Relaxed structures from a DFT study of interstitial N at the threading screw (c-type) dislocation in AlN (P63mc)

They can include metastable forms and reference structures, such as a clean host or a free molecule. Learned potentials proposed many of the starting structures, and made any amorphous part.

The defect in the dipole's cell (Al336N337, charge +3), relaxed in r2SCAN:
673
Lattice="17.0646 -18.8737 2.4891 20.2065 18.8737 -2.4891 0 0 9.9566" pbc="T T T"
N 26.642 11.667 -1.397
N 17.349 11.721 -1.285
N 20.453 11.704 -1.171
N 23.554 11.692 -1.21
N 15.768 14.446 -1.22
Al 14.225 9.924 -1.008
N 18.892 14.425 -1.024
N 22.008 14.406 -0.995
Al 26.668 9.859 -0.867
Al 15.792 7.237 -0.827
Al 25.117 7.175 -0.771
Al 15.769 12.604 -0.774
Al 18.893 7.203 -0.656
Al 17.34 9.911 -0.747
Al 23.562 9.879 -0.683
N 20.449 17.11 -0.716
Al 17.333 4.514 -0.583
Al 23.563 4.49 -0.574
Al 22.006 7.189 -0.638
Al 20.452 9.892 -0.639
Al 18.896 12.595 -0.572
Al 25.117 12.565 -0.642
Al 20.443 4.505 -0.502
Al 22.009 12.58 -0.536
Al 17.33 15.288 -0.396
Al 20.454 15.277 -0.319
N 34.358 1.793 -0.16
N 4.917 4.512 -0.07
Al 14.079 -0.875 0.118
Al 26.377 -0.876 0.131
N 7.994 4.609 0.142
Al 1.799 0.887 0.156
Al 4.885 0.89 0.159
Al 35.96 0.88 0.225
N 31.119 1.724 0.244
N 9.313 2.085 0.167
Al 29.059 -1.171 0.276
N 32.831 4.48 0.255
Al 7.919 0.949 0.354
Al 32.805 0.859 0.397
N 9.598 7.227 0.41
Al 10.995 1.413 0.538
Al 6.45 3.612 0.527
N 11.158 9.927 0.548
N 11.024 -4.524 0.614
N 11.131 4.526 0.609
N 29.721 -4.445 0.707
N 29.721 4.479 0.659
Al 12.626 -3.576 0.805
Al 7.988 6.357 0.827
N 12.704 7.226 0.762
Al 26.586 -6.342 0.874
Al 28.005 -3.728 0.898
N 12.779 1.942 0.934
Al 9.456 3.754 0.942
N 28.19 7.178 0.862
N 14.255 9.936 0.895
N 28.239 1.688 1.045
Al 31.318 3.546 0.962
N 26.641 9.876 1.034
N 7.967 -4.524 1.115
N 26.629 4.466 1.055
N 14.259 4.552 1.077
N 15.807 7.227 1.074
N 25.09 7.179 1.128
N 15.803 12.65 1.12
Al 11.128 -6.322 1.195
Al 11.115 6.332 1.175
N 18.895 7.195 1.245
N 17.356 9.923 1.152
N 23.549 9.893 1.218
Al 9.571 -9.017 1.327
Al 29.717 -6.251 1.287
N 9.451 -1.874 1.348
N 17.332 4.483 1.319
N 23.545 4.47 1.329
Al 29.776 6.266 1.274
N 21.996 7.185 1.263
Al 12.673 9.025 1.324
N 20.453 9.901 1.261
N 18.911 12.619 1.325
N 25.103 12.594 1.259
N 4.903 -4.48 1.394
N 31.207 -1.687 1.387
N 20.437 4.479 1.4
N 22.009 12.604 1.364
N 15.733 1.756 1.539
N 25.109 1.755 1.472
Al 28.219 3.579 1.472
Al 12.678 3.664 1.492
Al 28.224 8.965 1.466
Al 14.223 11.722 1.506
N 17.365 15.329 1.491
Al 8.007 -6.344 1.59
Al 9.544 -3.727 1.623
N 6.443 -1.779 1.623
N 18.87 1.778 1.626
N 21.992 1.771 1.62
Al 26.667 6.274 1.604
Al 14.229 6.352 1.562
Al 15.783 9.025 1.63
N 20.466 15.307 1.578
Al 31.233 -3.57 1.739
N 3.359 -1.77 1.736
Al 29.823 0.977 1.672
Al 25.111 8.972 1.715
Al 26.662 11.646 1.688
N 34.363 -1.735 1.766
Al 10.933 -0.935 1.817
Al 17.33 6.31 1.799
Al 23.556 6.287 1.829
Al 18.891 9 1.806
Al 22.004 8.987 1.835
Al 17.339 11.709 1.785
Al 15.768 14.421 1.834
N 29.864 -1.008 1.858
N 17.305 -0.921 1.933
N 20.424 -0.917 1.929
N 23.552 -0.923 1.946
Al 15.763 3.618 1.885
Al 25.115 3.596 1.885
Al 20.443 6.299 1.891
Al 20.453 11.688 1.904
Al 23.562 11.676 1.867
Al 6.459 -3.627 1.98
N 14.117 -0.986 2.031
N 26.696 -0.924 2.017
Al 18.88 3.611 2.039
Al 21.995 3.603 2.04
Al 3.358 -3.606 2.134
N 1.801 0.924 2.056
N 4.907 0.926 2.062
Al 26.65 0.916 2.108
N 35.947 0.931 2.12
Al 14.108 0.952 2.114
Al 18.901 14.385 2.053
Al 22.016 14.375 2.081
N 18.865 -3.607 2.223
N 21.983 -3.605 2.229
N 10.866 0.779 2.211
N 7.951 0.905 2.216
Al 7.941 -0.928 2.314
Al 17.312 0.921 2.284
Al 20.433 0.919 2.316
Al 23.552 0.92 2.283
N 32.769 0.968 2.307
N 18.869 -14.377 2.374
N 20.426 -6.292 2.416
N 15.748 -3.618 2.363
N 25.107 -3.599 2.357
Al 1.804 -0.909 2.445
Al 4.901 -0.913 2.405
N 6.486 3.611 2.432
Al 20.471 17.07 2.355
N 15.744 -14.386 2.477
N 17.314 -11.695 2.537
N 20.428 -11.678 2.503
N 18.872 -8.991 2.519
N 21.983 -8.974 2.549
N 17.314 -6.302 2.475
N 23.546 -6.288 2.509
Al 32.799 -0.894 2.486
Al 35.958 -0.905 2.474
N 23.531 -11.644 2.622
N 15.764 -9.015 2.635
Al 18.879 -1.775 2.62
Al 21.987 -1.774 2.623
N 14.196 -11.695 2.715
N 25.103 -8.975 2.731
N 14.216 -6.364 2.68
N 12.669 -3.752 2.676
Al 15.794 -1.766 2.68
Al 25.116 -1.762 2.701
Al 3.353 1.785 2.732
N 8.047 6.298 2.73
N 26.657 -6.282 2.774
N 28.191 -3.577 2.773
Al 6.439 1.784 2.829
N 9.585 3.583 2.825
Al 17.32 -15.295 2.931
Al 20.421 -15.288 2.902
N 12.643 -9.007 2.893
Al 17.336 -4.484 2.939
Al 20.429 -4.474 2.876
Al 23.535 -4.465 2.949
Al 28.315 -1.733 2.9
Al 34.4 1.774 2.894
N 31.304 3.659 2.86
N 11.08 -11.696 3.009
Al 4.914 4.488 3.004
Al 14.215 -15.307 3.111
Al 18.877 -12.595 3.061
Al 21.972 -12.576 3.105
Al 20.428 -9.882 3.112
Al 18.882 -7.185 3.057
Al 21.977 -7.169 3.079
N 11.094 -6.313 3.094
Al 12.922 -2.028 3.15
Al 9.596 1.709 3.061
N 11.162 6.277 3.075
Al 15.774 -12.604 3.167
Al 17.335 -9.905 3.153
Al 23.519 -9.86 3.225
N 9.537 -8.997 3.227
Al 15.8 -7.225 3.189
N 29.783 -6.212 3.194
Al 14.274 -4.581 3.164
Al 26.616 -4.465 3.232
N 29.739 6.286 3.174
N 12.711 8.995 3.224
Al 14.231 -9.91 3.337
Al 25.074 -7.172 3.259
Al 8 4.49 3.257
Al 32.894 4.515 3.32
Al 12.67 -12.605 3.41
N 12.708 3.53 3.412
N 28.1 3.682 3.358
N 28.2 8.986 3.366
N 14.269 11.706 3.404
Al 26.636 -9.851 3.476
Al 12.692 -7.228 3.482
N 7.972 -6.322 3.49
N 9.483 -3.734 3.491
N 11.136 -1.446 3.549
N 29.648 1.232 3.489
Al 31.374 1.921 3.456
N 14.252 6.294 3.459
N 26.621 6.306 3.506
Al 9.571 7.204 3.482
N 15.807 9 3.53
Al 11.124 -9.914 3.633
Al 28.191 -7.149 3.585
N 31.318 -3.405 3.639
N 25.098 8.995 3.616
Al 11.127 9.916 3.625
N 26.669 11.699 3.589
Al 11.165 -4.546 3.696
Al 11.101 4.496 3.678
Al 29.758 4.491 3.733
N 17.346 6.283 3.7
N 23.54 6.279 3.73
N 18.908 8.987 3.707
N 22.005 8.989 3.737
N 17.377 11.691 3.682
N 15.871 14.38 3.722
Al 29.742 -4.438 3.806
N 15.792 3.573 3.782
N 25.072 3.573 3.792
N 20.445 6.281 3.791
Al 12.667 7.213 3.848
N 20.468 11.697 3.805
N 23.568 11.703 3.769
Al 9.576 -7.224 3.857
N 6.453 -3.588 3.882
N 18.886 3.583 3.938
N 21.982 3.578 3.939
Al 28.219 7.188 3.935
N 3.361 -3.573 4.033
N 26.561 0.877 3.972
Al 14.227 9.908 3.974
N 18.938 14.4 3.952
N 22.036 14.406 3.983
N 14.192 0.845 4.051
Al 28.048 1.978 4.08
Al 14.228 4.53 4.132
Al 26.676 9.881 4.111
Al 7.993 -4.588 4.22
Al 9.506 -2.015 4.191
N 8.04 -0.947 4.204
N 17.33 0.883 4.182
N 20.43 0.886 4.216
N 23.526 0.884 4.18
Al 26.63 4.548 4.17
Al 15.782 7.215 4.151
Al 25.104 7.203 4.209
Al 17.347 9.891 4.229
Al 15.81 12.569 4.192
N 1.823 -0.879 4.343
N 4.937 -0.886 4.306
Al 12.713 1.896 4.323
Al 18.89 7.197 4.321
Al 22.001 7.194 4.341
Al 20.455 9.888 4.338
Al 23.564 9.89 4.296
Al 25.133 12.582 4.336
N 20.513 17.106 4.255
N 35.98 -0.869 4.362
N 32.832 -0.842 4.365
Al 17.326 4.511 4.396
Al 23.546 4.501 4.406
Al 18.912 12.579 4.405
Al 22.02 12.582 4.442
Al 4.915 -4.512 4.472
N 18.911 -1.808 4.521
N 22.011 -1.806 4.521
Al 20.439 4.505 4.477
N 15.879 -1.817 4.577
N 25.158 -1.8 4.597
N 3.401 1.804 4.633
Al 15.765 1.822 4.566
Al 25.09 1.817 4.589
Al 17.389 15.268 4.565
Al 6.481 -1.834 4.718
N 6.565 1.79 4.731
Al 18.879 1.821 4.697
Al 21.986 1.815 4.699
Al 20.483 15.273 4.654
N 17.318 -15.265 4.831
N 20.435 -15.264 4.803
N 17.336 -4.511 4.838
N 20.445 -4.497 4.778
Al 3.375 -1.81 4.811
Al 31.28 -1.768 4.8
Al 34.415 -1.793 4.812
N 28.382 -1.712 4.786
N 34.427 1.811 4.794
N 23.576 -4.489 4.854
N 4.953 4.489 4.908
N 14.199 -15.265 5.007
N 18.882 -12.58 4.961
N 21.996 -12.573 5.006
N 20.44 -9.884 5.013
N 18.884 -7.196 4.958
N 22 -7.185 4.98
N 13.154 -2.141 4.963
Al 17.395 -0.865 5.03
Al 20.457 -0.875 5.007
Al 23.56 -0.871 5.006
Al 26.699 -0.837 5.037
N 15.763 -12.583 5.067
N 17.329 -9.902 5.054
N 23.554 -9.879 5.125
N 15.788 -7.238 5.089
N 14.28 -4.634 5.063
N 26.711 -4.478 5.12
Al 1.831 0.885 5.132
Al 4.953 0.878 5.136
N 9.879 1.691 5.093
N 8.082 4.483 5.146
Al 17.313 -17.091 5.25
N 14.209 -9.892 5.238
N 25.12 -7.185 5.156
Al 11.642 -1.286 5.215
Al 14.428 -0.893 5.173
Al 8.139 0.879 5.237
Al 36 0.886 5.199
N 32.862 4.53 5.223
N 12.652 -12.563 5.306
Al 18.896 -3.577 5.302
Al 21.996 -3.574 5.306
N 31.429 1.9 5.287
N 26.677 -9.877 5.376
N 12.655 -7.214 5.384
Al 15.811 -3.597 5.42
N 29.593 -0.993 5.384
Al 32.94 0.889 5.432
N 9.611 7.199 5.379
Al 18.878 -14.393 5.452
N 11.092 -9.897 5.533
N 28.251 -7.166 5.483
Al 20.436 -6.277 5.495
Al 25.104 -3.566 5.455
Al 6.486 3.578 5.521
N 11.155 9.897 5.524
Al 15.775 -14.397 5.555
Al 17.333 -11.7 5.615
Al 20.43 -11.686 5.58
Al 18.884 -8.988 5.597
Al 21.982 -8.975 5.628
Al 17.342 -6.292 5.551
Al 23.538 -6.271 5.589
N 11.152 -4.48 5.594
Al 29.745 1.066 5.595
N 11.193 4.51 5.569
N 29.732 4.478 5.639
Al 23.527 -11.677 5.704
Al 15.795 -9.015 5.718
N 29.865 -4.44 5.695
N 12.707 7.208 5.746
Al 14.234 -11.69 5.793
Al 25.084 -8.975 5.808
N 9.555 -7.186 5.756
Al 14.275 -6.363 5.782
Al 26.642 -6.276 5.84
Al 28.215 -3.556 5.821
Al 9.606 3.564 5.836
Al 8.025 6.294 5.796
N 28.191 7.191 5.836
Al 12.854 -3.749 5.866
N 28.059 1.851 5.927
N 14.259 9.909 5.874
Al 12.68 -9.011 5.973
Al 31.371 3.631 5.991
N 14.265 4.505 6.019
N 15.808 7.207 6.048
N 26.651 9.897 6.011
Al 11.122 -11.696 6.091
N 8.056 -4.452 6.12
N 26.63 4.503 6.074
N 25.091 7.194 6.11
N 17.369 9.893 6.13
N 15.845 12.566 6.094
Al 11.152 -6.307 6.155
N 9.743 -1.702 6.225
N 12.688 1.779 6.182
Al 11.118 6.31 6.157
Al 29.775 6.273 6.241
N 18.901 7.186 6.223
N 21.999 7.184 6.242
N 20.458 9.896 6.24
N 23.553 9.9 6.196
N 25.112 12.609 6.235
Al 9.578 -8.998 6.301
Al 29.747 -6.246 6.282
N 17.336 4.482 6.298
N 23.545 4.468 6.307
Al 12.674 9.009 6.303
N 18.921 12.601 6.307
N 22.014 12.604 6.342
N 4.943 -4.458 6.376
N 20.44 4.477 6.379
Al 28.228 8.975 6.443
N 25.108 1.733 6.493
N 15.771 1.766 6.469
Al 28.217 3.59 6.497
Al 12.679 3.678 6.497
Al 14.233 6.326 6.528
Al 14.231 11.696 6.474
N 17.381 15.295 6.471
Al 8.044 -6.304 6.57
Al 9.661 -3.621 6.569
N 6.55 -1.733 6.624
N 18.872 1.774 6.601
N 21.987 1.77 6.601
Al 26.667 6.298 6.596
Al 15.786 9.009 6.606
N 20.474 15.304 6.555
N 3.406 -1.765 6.713
N 31.668 -1.804 6.656
N 34.546 -1.767 6.706
Al 11.103 0.965 6.674
Al 25.116 8.984 6.694
Al 26.675 11.669 6.663
Al 31.408 -3.64 6.772
Al 17.334 6.306 6.78
Al 23.56 6.287 6.807
Al 18.9 8.988 6.787
Al 22.009 8.986 6.814
Al 17.359 11.67 6.768
Al 23.569 11.681 6.845
Al 15.837 14.302 6.834
N 11.028 -0.978 6.87
N 17.287 -0.92 6.937
N 20.419 -0.919 6.908
N 23.542 -0.932 6.902
Al 15.773 3.615 6.866
Al 25.117 3.59 6.864
Al 20.447 6.295 6.871
Al 20.462 11.682 6.883
Al 6.504 -3.592 6.962
N 26.738 -1.023 6.961
N 1.835 0.925 7.033
N 4.96 0.933 7.032
Al 18.884 3.608 7.017
Al 21.997 3.602 7.02
Al 18.918 14.372 7.028
N 17.335 -17.064 7.149
Al 3.383 -3.6 7.111
N 14.141 -0.926 7.054
Al 14.265 0.912 7.148
Al 26.708 0.903 7.074
N 35.998 0.929 7.103
Al 22.022 14.374 7.06
N 18.863 -3.606 7.203
N 21.983 -3.612 7.206
Al 30.219 -0.784 7.163
N 8.146 1.002 7.155
N 15.736 -3.6 7.326
N 25.102 -3.629 7.35
Al 8.067 -0.859 7.309
Al 17.323 0.923 7.277
Al 20.431 0.916 7.296
Al 23.545 0.91 7.258
N 32.926 0.911 7.316
Al 20.476 17.064 7.341
N 18.887 -14.379 7.353
N 20.426 -6.297 7.395
Al 1.845 -0.907 7.423
Al 4.945 -0.903 7.381
N 6.498 3.626 7.416
N 15.763 -14.375 7.455
N 17.32 -11.687 7.517
N 20.439 -11.686 7.482
N 18.873 -8.99 7.498
N 21.989 -8.991 7.528
N 17.31 -6.293 7.453
N 23.542 -6.304 7.487
Al 33.085 -0.922 7.48
Al 36.048 -0.908 7.454
N 23.556 -11.689 7.6
N 15.76 -8.991 7.62
Al 18.861 -1.776 7.604
Al 21.97 -1.779 7.597
Al 25.064 -1.778 7.648
N 29.82 0.956 7.619
N 14.206 -11.673 7.694
N 25.1 -9.004 7.703
N 14.199 -6.292 7.684
N 26.645 -6.347 7.726
N 28.196 -3.739 7.686
N 12.639 -3.583 7.748
Al 15.727 -1.768 7.706
Al 3.378 1.788 7.706
N 9.605 3.695 7.725
N 8.038 6.341 7.688
Al 6.481 1.796 7.78
Al 17.335 -15.293 7.909
Al 20.442 -15.294 7.878
N 12.642 -8.984 7.873
Al 17.317 -4.474 7.912
Al 20.421 -4.477 7.855
Al 23.518 -4.482 7.935
Al 34.456 1.785 7.895
N 31.326 3.606 7.88
Al 18.883 -12.595 8.039
N 11.087 -11.682 7.993
Al 18.876 -7.183 8.035
Al 12.501 -1.744 7.995
Al 4.913 4.492 7.987
Al 14.232 -15.291 8.078
Al 15.78 -12.594 8.145
Al 21.983 -12.594 8.083
Al 17.332 -9.895 8.133
Al 20.428 -9.888 8.09
Al 21.973 -7.182 8.057
N 11.085 -6.262 8.057
Al 27.992 -1.997 8.099
N 11.158 6.318 8.059
N 29.741 6.26 8.143
Al 23.524 -9.89 8.198
N 9.541 -8.975 8.203
Al 15.785 -7.193 8.173
Al 25.063 -7.205 8.231
N 29.775 -6.277 8.181
Al 26.593 -4.554 8.182
Al 14.241 -4.484 8.187
Al 31.318 1.767 8.213
Al 8 4.555 8.198
N 12.711 9.007 8.203
Al 14.231 -9.892 8.318
Al 9.456 1.979 8.324
Al 32.904 4.484 8.315
N 28.196 8.965 8.344
Al 12.686 -12.58 8.393
N 28.203 3.514 8.401
N 12.769 3.719 8.355
N 14.276 6.33 8.427
N 14.251 11.723 8.375
Al 26.633 -9.876 8.45
Al 12.678 -7.199 8.457
N 8.002 -6.265 8.465
N 9.549 -3.497 8.46
N 11.19 1.207 8.54
N 26.646 6.259 8.493
Al 9.563 7.221 8.464
N 15.808 9.018 8.507
Al 11.124 -9.901 8.612
Al 28.178 -7.184 8.565
N 31.418 -3.734 8.626
N 25.096 8.972 8.594
Al 11.12 9.908 8.604
Al 11.143 -4.509 8.692
N 29.779 -1.51 8.703
Al 11.116 4.548 8.664
Al 29.794 4.47 8.72
N 17.35 6.29 8.682
N 23.545 6.268 8.707
N 18.901 8.997 8.689
N 22 8.986 8.715
Al 9.582 -7.206 8.843
Al 29.729 -4.5 8.77
N 15.796 3.58 8.77
N 25.09 3.554 8.757
N 20.446 6.283 8.771
Al 12.678 7.229 8.818
N 6.464 -3.552 8.855
N 18.891 3.582 8.916
N 21.989 3.578 8.918
Al 28.228 7.167 8.919
N 3.365 -3.569 9.01
N 26.679 0.818 8.98
N 14.296 0.869 9.002
Al 28.382 1.729 9.041
Al 12.846 1.999 9.056
Al 26.681 4.469 9.124
Al 14.258 4.588 9.133
Al 8.019 -4.526 9.185
N 8.053 -0.835 9.186
N 17.329 0.89 9.175
N 20.428 0.888 9.196
N 23.537 0.881 9.155
N 1.819 -0.878 9.323
N 4.923 -0.87 9.276
N 32.906 -0.923 9.346
Al 31.422 -2.003 9.371
N 35.985 -0.883 9.357
Al 4.923 -4.503 9.451
Al 9.475 -1.937 9.485
N 18.823 -1.804 9.502
N 21.922 -1.81 9.496
N 24.933 -1.828 9.538
Al 25.138 1.806 9.525
N 15.659 -1.798 9.601
N 3.351 1.814 9.605
Al 15.774 1.823 9.595
Al 6.472 -1.808 9.686
N 6.434 1.829 9.673
Al 18.88 1.82 9.682
Al 21.993 1.817 9.673
N 17.33 -15.262 9.809
N 20.446 -15.261 9.778
N 17.274 -4.489 9.817
N 20.403 -4.496 9.756
N 23.515 -4.511 9.833
Al 3.37 -1.809 9.791
Al 34.446 -1.829 9.826
N 18.879 -12.576 9.939
N 18.859 -7.188 9.937
N 27.636 -2.14 9.898
N 14.217 -15.266 9.979
N 15.763 -12.579 10.045
N 21.991 -12.572 9.983
N 17.315 -9.888 10.032
N 20.427 -9.882 9.991
N 21.974 -7.189 9.957
N 12.299 -1.718 9.954
Al 17.276 -0.87 9.995
Al 20.386 -0.874 9.985
Al 23.441 -0.865 9.997
N 23.535 -9.881 10.097
N 15.746 -7.195 10.069
N 25.076 -7.228 10.131
N 26.576 -4.631 10.076
N 14.147 -4.491 10.069
Al 17.342 -17.086 10.229
N 14.199 -9.89 10.217
N 12.653 -12.585 10.293
Al 18.854 -3.573 10.279
Al 21.954 -3.576 10.284
Al 18.883 -14.389 10.43
N 26.665 -9.873 10.353
N 12.626 -7.204 10.354
Al 15.746 -3.572 10.423
Al 25.042 -3.59 10.409
Al 15.783 -14.393 10.531
N 11.089 -9.905 10.511
N 28.219 -7.186 10.469
Al 17.318 -6.278 10.531
Al 20.416 -6.274 10.472
Al 17.329 -11.692 10.593
Al 20.425 -11.682 10.559
Al 18.874 -8.982 10.575
Al 21.969 -8.974 10.604
Al 23.514 -6.283 10.564
Al 23.515 -11.665 10.677
Al 15.778 -8.994 10.694
N 9.535 -7.21 10.741
Al 14.219 -6.302 10.748
Al 14.231 -11.694 10.773
Al 25.064 -8.992 10.786
Al 12.674 -9.006 10.95
Al 11.122 -11.707 11.065
N 17.3 -17.067 12.131
